Calculated properties

With RPBE on rescaled rev-vdW-DF2 geometries, we obtain for interstitial boron just below the copper (100) surface (B coverage of 1.7 atoms/nm², most favorable site 2.15 to 4.3 Å beneath the surface) (remark: the same calculation in rev-vdW-DF2 missed its lab check on pure metals) an absorption energy (B taken from gaseous BH3 minus 3/2 H2, negative if exothermic) of 0.64 eV and an energy relative to B on the surface of 0.50 eV.
With r2SCAN meta-GGA, we obtain for the 12 non-hydroxyl O atoms (those within 4 Å of the defect) at interstitial H (charge +1; as a hydroxyl; nearest metals Ga at 2.4 Å, Ga at 2.5 Å, Zn at 2.5 Å, Ga at 2.6 Å and Ga at 3.4 Å) in amorphous Ga-Zn oxide (Ga:Zn = 2:1) (remark: not checked against measurements; a learned potential made the glass; includes a lasting rearrangement of the glass; without the cell's charged background, about 0.2 eV higher per unit of positive charge) a mean initial-state O 1s binding-energy shift (relative to the same atoms without the defect) of 0.00 eV.
Calculations on a Mo atom occupying a Si lattice site in zircon-type O4SiZr with HSE06 hybrid DFT yield an emission width at 300 K (electron capture at charge +2) of 0.83 eV.
Calculations on an Ir atom occupying a N lattice site in NTi2 (space group P4_2/mnm, no. 136) with r2SCAN meta-GGA (remark: not checked against measurements) yield a solution energy (against bulk Ir and N2) of 6.77 eV.